With DFT (r2SCAN), we obtain for substitutional As on the Ge site at the 90° Shockley partial dislocation in cubic germanium (Fd-3m, cubic) (Burgers vector 1/6⟨112⟩, line along ⟨110⟩, glide plane (111), core structure: glide set, with the single-period reconstruction, one defect per 16.1 Å of line) a distance from As to its nearest atom (at the core, charge -1) of 2.46 Å, a Löwdin charge of As (at the core, charge -1) of -0.03 e, a distance of its best site from the core's centre (charge -1) of 1.2 Å and an excess Voronoi volume of its best site in the clean core (charge -1) of 0.8 %.